First-principles data

yttrium niobate (No. 141), under +1.5% shear between [100] and [001]; r²SCAN; minimum optical phonon frequency ω_min at the Γ point (imaginary modes negative) 87.15 1/cm; direction-averaged optical dielectric constant 3.771; polarization-averaged long-wavelength refractive index 1.942
AuGeAs2 (No. 12), P = 5 GPa; HSE; near-Fermi-level density of states (DOS, window half-width ≈ 0.2 eV) 0.256 states/eV per atom; average Fermi velocity 10.61 10⁵ m/s
YRhH6 (No. 166); r²SCAN; volume per atom 8 Å^3/atom
CuIn2PS2 (No. 119); LAK; theoretical E_g^dir 0.519 eV